Computed values

MgN₄SiSr₃ (#52) was studied in HSE06, where its calculated direct band gap equals 2.57 eV and its calculated E_gap with SO coupling equals 2.54 eV.

C10H14N8NiO2 (C2/m) was studied in r²SCAN+rVV10, where its calculated direct band gap equals 3.18 eV.

Within HSE06, Br₈Ge₂KY (#2) is found to have a calculated direct band gap of 3.80 eV and a calculated E_gap with SO coupling of 3.77 eV.

Na₂PaBr₆ (sodium protactinium bromide) (#136) was studied in HSE06, where its calculated direct band gap equals 3.38 eV.

Within HSE06, CsSrHoCl₆ (cesium strontium holmium chloride) (#149) (remark: 4f levels left out) is found to have a calculated direct band gap of 7.01 eV.

SrLaFeO₄ (strontium lanthanum iron oxide) (#107) was studied in HSE06, where its calculated direct band gap equals 3.59 eV.

Within HSE06, CsGeO₄Tl (#11) is found to have a calculated direct band gap of 2.81 eV, a calculated E_gap with SO coupling of 2.78 eV and a calculated lowest direct energy gap with spin–orbit effects of 2.82 eV.

C₁₈H₁₇FN₂O (#2) was studied in HSE06, where its calculated direct band gap equals 3.50 eV and its calculated E_gap with SO coupling equals 3.50 eV.